Simulation summary

Compound  Symmetry  Case  Functional  Remark  Result
monoclinic Ga$_8$Te$_3$Se$_4$S  Pm, monoclinic  neutral Te vacancy (site 1 of 3), supercell size: 32 atoms  DD-r²SCANH  -  calculated widest gap near the Fermi level 1.027 eV; calculated gap between filled and empty levels 1.027 eV
PbBiO2F  P21/m  (001) surface, 14.4 Å film  HISS  -  calculated band gap 3.67 eV
BaNiCu2  R3m  neutral Cu vacancy (site 2 of 2), 32-atom cell  GGA-PBEsol  -  density of states within about 0.4 eV of the Fermi level 0.599 states/eV per atom
trigonal CoNiCu$_2$  P3m1, trigonal  Al-for-Ni substitution (next to 6 Cu and 6 Ni), with 25% aluminum  r²SCAN  -  density of states within about 0.4 eV of the Fermi level 0.573 states/eV per atom; spin polarisation near the Fermi level -29.12 %; net spin moment of the cell 7.939 μB; largest spin moment on one atom 1.864 μB
hexagonal Sc$_3$Sn$_4$Si  P$\bar{6}$, hexagonal  -  PET-OMAD-S (machine-learned potential)  -  shear modulus (Hill average) 15.58 GPa; Young's modulus (Hill average) 43.31 GPa; highest zone-centre vibration of the computed cell 263.5 cm⁻¹; Poisson's ratio (Hill average) 0.390; longitudinal speed of sound in a polycrystal 3.791 km/s; transverse speed of sound in a polycrystal 1.612 km/s
tetragonal TiCuGeSi (100)  P4/nmm, tetragonal  9.0-Å-thick slab  r²SCAN  -  work function 4.63 eV
tetragonal ZrPd$_6$Zn  P4/mmm, tetragonal  neutral Pd-on-Zn antisite, supercell size: 32 atoms  HSEsol  -  density of states within about 0.4 eV of the Fermi level 0.417 states/eV per atom
tetragonal TaCu$_5$ (110)  P4/mmm, tetragonal  3.8-Å-thick slab  HSE  -  calculated band gap 0.00 eV
rhombohedral CoPt$_2$Cu (11$\bar{2}$0)  R3m, rhombohedral  8.0-Å-thick slab  GGA-PBEsol  -  magnetic moment 0.61 μB per atom
tetragonal AgCuSb  P4/nmm, tetragonal  Si-for-Sb substitution, on 1 of 8 sublattice sites  HSE  doubtful: it includes the strain energy of another functional's geometry  substitution energy 0.81 eV
trigonal K$_3$Cl$_2$I  P$\bar{3}$m1, trigonal  -  r²SCAN+D3(BJ)  -  hole mass (harmonic mean over directions) 1.280 m_e
cubic Na$_6$TeSeH$_2$  Fm$\bar{3}$m, cubic  -  GGA-PBEsol  -  volume 19.6 Å³ per atom
tetragonal In$_4$GaNAs$_4$ (100)  I$\bar{4}$, tetragonal  13.6-Å-thick slab  HSE  -  ionization energy 5.30 eV
V2WFe  Fm-3m  -  LDA  doubtful: it includes the strain energy of another functional's geometry  formation energy -0.13 eV per atom
monoclinic Mg$_2$NiBr$_6$  C2/m, monoclinic  -  HSE03  -  calculated band gap 3.32 eV
orthorhombic BaSe$_3$ (barium triselenide)  Cmcm, orthorhombic  (001) face, 8.8-Å-thick slab  r²SCAN  -  ionization energy 4.49 eV
rhombohedral Sb$_2$Se$_2$Te  R3m, rhombohedral  Re-for-Sb substitution (next to 6 Se), on 1 of 14 sublattice sites  rVV10  -  calculated gap between filled and empty levels 0.000 eV
monoclinic Ti$_2$Sn$_3$SSe$_9$  Cm, monoclinic  two-dimensional structure, 1 monolayer  rVV10  -  cleavage energy 0.38 J/m²
tetragonal Ca$_3$MgIn$_4$ (110)  P4/mmm, tetragonal  10.5-Å-thick slab  r²SCAN  doubtful: the cells may differ in a second way, such as a distortion that only some of them made, so their differences needn't come from the stated change  distance between the film's outermost nuclei 8.805 Å
MoSiC2  R3m  (11-20) surface, 7.7 Å film  GGA-PBEsol  -  surface energy 2.08 J/m²
orthorhombic Ta$_5$B$_2$Ge  Fmmm, orthorhombic  -  GGA-PBEsol  -  density of states within about 0.4 eV of the Fermi level 0.339 states/eV per atom
tetragonal PuOBr (plutonium oxybromide)  P4/nmm, tetragonal  (100) face, 4.0-Å-thick slab  optPBE-vdW  doubtful  calculated band gap 0.00 eV
tetragonal MgCdZn$_2$Se$_4$  I$\bar{4}$2m, tetragonal  P-for-Se substitution, on 1 of 16 sublattice sites  r²SCAN+D4  -  substitution energy 2.43 eV
orthorhombic CaW$_2$B$_6$  Immm, orthorhombic  neutral Ca-on-W antisite, 27-atom supercell, elemental reference states  GGA-PBEsol  -  formation energy 3.63 eV